Simulation summary

La6PSb5 [C2/m], Y substituting for La (site 2 of 2), 1 in 18 / PBEsol / density of electronic states g(E) within roughly 0.4 eV on either side of the Fermi level: 0.231 states/eV per atom
SrY₂Ag₂Al₇ [#166], Ga_Al defect (7-fold site), 1 in every 28 substituted / r2SCAN / density of electronic states g(E) within roughly 0.4 eV on either side of the Fermi level: 0.366 states/eV per atom
Rh₃Sn [#221], Zn_Sn defect, 11.1% Zn doping / r²SCAN+SOC / density of electronic states g(E) within roughly 0.4 eV on either side of the Fermi level: 0.995 states/eV per atom
W₂B [#140], O_B defect, 25% O doping / r2SCAN / density of electronic states g(E) within roughly 0.4 eV on either side of the Fermi level: 0.481 states/eV per atom
Mg₂TiSn [#123], Ti_Mg (q = 0) defect, cell size N_atoms = 32 / r2SCAN / density of electronic states g(E) within roughly 0.4 eV on either side of the Fermi level: 0.638 states/eV per atom
Ti₂V₄Pd₃ [#42] / optB88-vdW / density of electronic states g(E) within roughly 0.4 eV on either side of the Fermi level: 1.410 states/eV per atom
LaPo [Fm-3m], neutral Po vacancy, 32-atom cell / PBEsol / density of electronic states g(E) within roughly 0.4 eV on either side of the Fermi level: 0.807 states/eV per atom
La₃GaO [#123], V_Ga (q = 0) defect, cell size N_atoms = 25 / HSE06 / density of electronic states g(E) within roughly 0.4 eV on either side of the Fermi level: 0.725 states/eV per atom
V₃MoO₆ [#146] / LDA (remark: doubtful) / density of electronic states g(E) within roughly 0.4 eV on either side of the Fermi level: 0.633 states/eV per atom / spin polarisation in the vicinity of the Fermi level: 48.57 % / largest single-site spin moment (m_max): 1.290 μ_B
CoCuP [P4/nmm] / r2SCAN / density of electronic states g(E) within roughly 0.4 eV on either side of the Fermi level: 0.514 states/eV per atom
In₃Al₅N₆P₂ [#156], Zn_Al defect (site 2 of 5), 1 in every 15 substituted / r2SCAN / density of electronic states g(E) within roughly 0.4 eV on either side of the Fermi level: 0.067 states/eV per atom
SnZrNb₂S₈ [#156], S_Sn (q = 0) defect, cell size N_atoms = 48 / HLE17 / density of electronic states g(E) within roughly 0.4 eV on either side of the Fermi level: 0.386 states/eV per atom
Zr₂TaNb₃N₆ [#6], P_N defect (next to 3 Nb and 3 Zr), 1 in every 12 substituted / r2SCAN / density of electronic states g(E) within roughly 0.4 eV on either side of the Fermi level: 0.330 states/eV per atom
HfTi₄Al₂C₃ [#160], Zr_Hf defect, 1 in every 4 substituted / PBEsol / density of electronic states g(E) within roughly 0.4 eV on either side of the Fermi level: 0.359 states/eV per atom
SrMg₄Zn [#51], Zn_Mg (q = 0) defect (next to 2 Zn), cell size N_atoms = 24 / HLE17 / density of electronic states g(E) within roughly 0.4 eV on either side of the Fermi level: 0.504 states/eV per atom
Ca₂IrPt₃Al₄ [#21], Si_Al defect (site 1 of 3), 1 in every 12 substituted / SOGGA11 / density of electronic states g(E) within roughly 0.4 eV on either side of the Fermi level: 0.409 states/eV per atom
CaRuZn [#12], La_Ca defect, 1 in every 12 substituted / PBEsol / density of electronic states g(E) within roughly 0.4 eV on either side of the Fermi level: 0.649 states/eV per atom
SrRhGe₃ [#107], V_Sr (q = 0) defect, cell size N_atoms = 25 / optB86b-vdW / density of electronic states g(E) within roughly 0.4 eV on either side of the Fermi level: 0.473 states/eV per atom
Ni₈Cu [#139], Cu_Ni (q = 0) defect (next to 1 Cu and 11 Ni), cell size N_atoms = 27 / r2SCAN / density of electronic states g(E) within roughly 0.4 eV on either side of the Fermi level: 1.135 states/eV per atom / spin polarisation in the vicinity of the Fermi level: -73.56 % / total magnetic moment per cell: 16.36 μ_B / largest single-site spin moment (m_max): 0.768 μ_B
CaCu₂AlS₄ [#121] / rMS-RPBEl / density of electronic states g(E) within roughly 0.4 eV on either side of the Fermi level: 0.362 states/eV per atom
Sr₂CuO₃ [#71], Br_O defect (next to 1 Cu), 1 in every 15 substituted / PBEsol / density of electronic states g(E) within roughly 0.4 eV on either side of the Fermi level: 0.173 states/eV per atom
TiWN [#109] / r2SCAN / density of electronic states g(E) within roughly 0.4 eV on either side of the Fermi level: 0.525 states/eV per atom
TiPt₄Se₅Te₅ [#156], P_Te defect (site 2 of 5), 6.67% P doping / MVS / density of electronic states g(E) within roughly 0.4 eV on either side of the Fermi level: 0.309 states/eV per atom / spin polarisation in the vicinity of the Fermi level: 19.10 % / largest single-site spin moment (m_max): 0.194 μ_B
Ag₃As₂O₈ [#2], Liᵢ (q = 0) defect, cell size N_atoms = 26 / r²SCAN+SOC / density of electronic states g(E) within roughly 0.4 eV on either side of the Fermi level: 0.295 states/eV per atom
AlB2-type MoB₂, Zr_Mo defect, 25% Zr doping / r2SCAN / density of electronic states g(E) within roughly 0.4 eV on either side of the Fermi level: 0.385 states/eV per atom
V₆CoRh [#200] / r2SCAN / density of electronic states g(E) within roughly 0.4 eV on either side of the Fermi level: 0.910 states/eV per atom
LaNi₆Si₄ [#187], In_Si defect (9-fold site), 1 in every 12 substituted / r2SCAN / density of electronic states g(E) within roughly 0.4 eV on either side of the Fermi level: 0.541 states/eV per atom
W₂TiMoS₈ [#156], V_S (q = 0) defect (site 6 of 8), cell size N_atoms = 48 / r²SCAN+D3(BJ)+SOC / density of electronic states g(E) within roughly 0.4 eV on either side of the Fermi level: 0.155 states/eV per atom
MgLa2Zn4Si3 [P-4m2] / r²SCAN-L / density of electronic states g(E) within roughly 0.4 eV on either side of the Fermi level: 0.321 states/eV per atom
YAgAl [P3m1], Cu substituting for Ag, 1 in 18 / r2SCAN / density of electronic states g(E) within roughly 0.4 eV on either side of the Fermi level: 0.511 states/eV per atom
CuWO₄ [#14], Nb_W defect, 1 in every 4 substituted / PBEsol (remark: not the ground state; doubtful: the moment doesn't fit the electron count, so bands are partly filled on this k-mesh) / density of electronic states g(E) within roughly 0.4 eV on either side of the Fermi level: 0.345 states/eV per atom / spin polarisation in the vicinity of the Fermi level: 2.22 % / total magnetic moment per cell: 2.657 μ_B / largest single-site spin moment (m_max): 0.495 μ_B
PdTeI [#131], Cu_Pd defect, 1 in every 8 substituted / optB86b-vdW / density of electronic states g(E) within roughly 0.4 eV on either side of the Fermi level: 0.491 states/eV per atom